{"formula": "Si: the Si(001) surface with 3 Si added, structure 636298", "xc": "PBEsol", "energy relative to the initial configuration [eV]": -1.11}
{"formula": "SiO2: α-quartz with 1 Al, 1 C and 3 H added, and 2 Si removed, in charge state −1, structure e6fc23", "xc": "r2SCAN meta-GGA", "energy relative to the initial configuration [eV]": -0.08}
{"formula": "HfO2: monoclinic HfO2 with 1 Si and 2 H added, and 1 Hf and 1 O removed, in charge state −2, structure c2a1cd", "xc": "r2SCAN meta-GGA", "energy relative to the initial configuration [eV]": -3.26}
{"formula": "Al2O3: α-Al2O3 with 1 C, 2 O and 2 H added, and 1 Al removed, in charge state −1, structure 1027c6", "xc": "PBEsol", "energy relative to the initial configuration [eV]": -2.84}
{"formula": "Ru: the Ru(0001) surface with 1 Cu, 1 O and 1 H added, structure 32ec19", "xc": "PBEsol", "energy relative to the initial configuration [eV]": -0.82}